Computed values

r2SCAN+U predicts that Na2VF5 in C2/c has a field gradient Vzz (Na) of -0.61 ×10²¹ V/m², a field gradient's asymmetry (Na) of 0.19, a quadrupole coupling size (Na) of 1.54 MHz, a highest NQR line (Na) of 0.775 MHz, a field gradient Vzz (V) of -6.15 ×10²¹ V/m² and a field gradient's asymmetry (V) of 0.15.

r2SCAN+U predicts that Mn2P5O16 in P2/c has an elastic constant (C44) of 29.6 GPa, an elastic constant (C55) of 40.4 GPa, an elastic constant (C66) of 34.3 GPa, an elastic constant (C15) of -5.5 GPa, an elastic constant (C25) of -9.5 GPa and an elastic constant (C35) of 4.0 GPa.

r2SCAN+rVV10 predicts that Ba4GaBr3 in P2/c has a states at the Fermi level of 0.49 per eV per atom.

r2SCAN+rVV10 gives Na2TlInCl6 in R3 a volume of 26.8 Å³/atom.